DFT results

crystal; space group; case; measured; theory; formation energy [eV per atom]
ScRe2O6; P21/c; -; -; PBE; -2.08
ordered Hf0.5Zr1.5O3Te; P4mm; -; -; r2SCAN+rVV10; -3.09
BaMn2O5; R-3m; -; -; r2SCAN+U; -2.27
NaMn2N3; C2/m; -; -; r²SCAN; -0.40
MoO2Br2; Cc; -; MoO2Br2 (phase not stated): formation enthalpy -150.4 kcal/mol (298 K); r2SCAN+rVV10; -1.42
U2Mn3Si; P63/mmc; no spin; -; r²SCAN; -0.03
Ca2Ag11Al6; R-3m; -; -; r²SCAN; -0.19
NiCN2; Pnnm; -; -; r²SCAN; 0.12
GdBrF; R3m; -; -; r2SCAN+rVV10; -2.76
LuMnSn; P4/nmm; -; -; r²SCAN; -0.48
ScSbO3; P63mc; -; -; r2SCAN+D4; -2.54
NaAlS2; P-3m1; -; -; r2SCAN+rVV10; -1.40
MnOBr; R-3; -; -; PBE; -1.16
Nb2W2Fe3; P6/mmm; -; -; r²SCAN; 0.03
LaBiIrO6; P21; -; -; r²SCAN; -1.75
CsB6; Pm-3m; -; -; PBE; 0.17